## bare Ru(0001), reaction HfCl4 → HfCl3* + Cl* at a full inhibitor layer of butanethiol (bound by BuSH → C4H9S* + ½ H2; 5.7 per nm²), 1.57 nm² cell
r2SCAN+rVV10 results
remark: not checked against measurements; the inhibitors move aside, over an unknown barrier
reaction energy (from the separated reactants to the adsorbed products): 0.80 eV

## the reaction CH3C(CH2)O* → CH3CCH2* + O* on Mo(110)
r2SCAN+rVV10//rev-vdW-DF2 results
remark: not checked against measurements
reaction energy (each species adsorbed separately): -1.66 eV